According to harmonic transition-state theory on optB88-vdW//rev-vdW-DF2, the step in which adsorbed NH<sub>3</sub> and adsorbed O react to give adsorbed NH<sub>2</sub> and adsorbed OH on Ir(100) (remark: the same calculation in rev-vdW-DF2 missed its lab check on barriers; a lower minimum lies just before the saddle) has a log10 k<sub>fwd</sub> (s⁻¹ per site, unit coverages) at 200 °C of 6.9, a log10 k<sub>fwd</sub> (s⁻¹ per site, unit coverages) at 300 °C of 7.8 and a log10 k<sub>fwd</sub> (s⁻¹ per site, unit coverages) at 400 °C of 8.4.